DFT results

Task: estimate the r²SCAN result for amorphous Fe72Co18B10 (remark: a learned potential made the glass; this method failed its lab check).
Answer: lattice thermal conductivity at 300 K 0.95 W/m-K